DFT results

At the rev-vdW-DF2 level, Si2H6 on Si-precovered (14.4 Si/nm²) Ru/Si-terminated CsCl-type RuSi(110) (supercell area of 0.97 nm²) shows a d(Si–H) in the adsorbate of 1.50 Å and a Si–Si bond length in the adsorbate of 2.35 Å.